Computed values

Q: What does RPBE ΔSCF on r²SCAN+rVV10 geometries give for an O atom (bonded to O, and to 2 Cu of the surface; one of 2 alike) of intact adsorbed O3 on adsorbate-free Cu(100) (areal coverage of 0.99 per square nanometer) (remark: at best metastable, as a reacted form is lower)?
A: The O 1s binding energy (referenced to the Fermi level, calibrated to one measured line) is 530.88 eV.